r²SCAN+rVV10//rev-vdW-DF2 predicts that HCOOH* → HCOO* + H* on EtCp-precovered Ru(0001) (1.9 EtCp/nm²) (periodic surface cell of 1.59 square nanometres) (remark: the same calculation in rev-vdW-DF2 missed its lab check on clean surfaces' barriers; any barrier to entering the layer is left out) has an energy of the transition state relative to the gas-phase reactant of -0.77 eV.